r2SCAN with half a core hole gives an O atom (neighbours Ga at 1.90 Å (which has 5 O), Ga at 2.04 Å (5 O), In at 2.12 Å (6 O), In at 2.30 Å (6 O)) in a-InGaZnO₄ model prepared by cooling at 270 K/ps (defect-free, quenched sample 7, 1 eV broadening, energy scale calibrated to ZnO's measured peak) (remark: not checked against measurements; a learned potential made the glass) an oxygen K-edge photoabsorption cross section at peak 1 of 3 of 1.09 Mb, an O K-edge absorption cross section at the 2nd of 3 peaks of 0.75 Mb and an O K-edge XANES peak cross-section (peak 3 of 3) of 0.89 Mb.
LAK with a full core hole on r2SCAN geometries gives the mean spectrum of 8 random O atoms in amorphous In-Ga-Zn oxide (In:Ga:Zn = 1:3:6) (defect-free, quenched sample 6, 1 eV broadening, energy scale calibrated to ZnO's measured peak) (remark: not checked against measurements; a learned potential made the glass) a σ_abs at the only O K-edge peak of 0.99 Mb.